Calculated properties

When Al4In4P3As5 (Cm, monoclinic) is calculated with MACE-MPA-0 (machine-learned potential), the frequency of the lowest Γ-point optical mode (negative values denote imaginary frequencies) is 46.50 1/cm.
We ran r²SCAN+rVV10 on ScGe2SbSe5 (P3m1) and found that its frequency of the lowest Γ-point optical mode (negative values denote imaginary frequencies) is 30.85 1/cm.